Calculated properties

Compound; Space group; Case; Functional; Result
FeCoAu; Pmm2, No. 25; -; PBE; "N(E) within ~0.2 eV of EF 0.899 states/eV per atom; electron spin polarization in an energy window around EF -65.71 %; maximum local spin moment 2.799 Bohr magnetons"
Nb2SSe3; P3m1; -; optB88-vdW; N(E) within ~0.2 eV of EF 0.956 states/eV per atom
ordered Mg0.25Zn0.75O; P3m1, No. 156; -1.5% biaxial strain parallel to (10-10); SevenNet-0+D3(BJ) (machine-learned potential); volume 11.9 Å^3/atom
Ge7C; P-43m, No. 215; -; r2SCAN; volume 19.8 Å^3/atom